Calculated properties

r2SCAN run on Pd2InSb in P21/c, (001) surface, 6.1 Å film finished: D(E) averaged from about 0.2 eV below to about 0.2 eV above EF = 0.329 states/eV per atom
PBEsol run on Y₂AgSe in Cmcm, no. 63 finished: D(E) averaged from about 0.2 eV below to about 0.2 eV above EF = 0.535 states/eV per atom, Hill-averaged shear modulus GH = 31.58 GPa, Hill Young's modulus EH = 83.58 GPa, isotropic Poisson ratio (VRH) = 0.323, longitudinal sound velocity vl (polycrystalline) = 4.343 km/s, S-wave velocity of the polycrystalline material = 2.220 km/s
TM run on CaMgAuIn in Cmc2₁, no. 36 finished: D(E) averaged from about 0.2 eV below to about 0.2 eV above EF = 0.430 states/eV per atom
MGGAC run on IrNiCu₂(1 1 0) surface in P4mm, no. 99, slab thickness = 9.2 Å finished: D(E) averaged from about 0.2 eV below to about 0.2 eV above EF = 1.088 states/eV per atom
HSE06 run on Sc₄NiCu₃(1 1 0) surface in P4/mmm, no. 123, slab thickness = 6.7 Å finished: D(E) averaged from about 0.2 eV below to about 0.2 eV above EF = 0.670 states/eV per atom
r2SCAN run on rutile vanadium(IV) oxide(1 0 0) surface in P4₂/mnm, no. 136, slab thickness = 11.3 Å finished: D(E) averaged from about 0.2 eV below to about 0.2 eV above EF = 0.341 states/eV per atom, spin polarization ratio near the Fermi energy = 100 %, maximum site-projected spin moment = 1.384 μB
HSEsol run on La₅CoAu₂(0 1 0) surface in Pbam, no. 55, slab thickness = 12.4 Å finished: D(E) averaged from about 0.2 eV below to about 0.2 eV above EF = 0.723 states/eV per atom
LDA run on TiNi2Si6 in P-3m1 finished: D(E) averaged from about 0.2 eV below to about 0.2 eV above EF = 0.411 states/eV per atom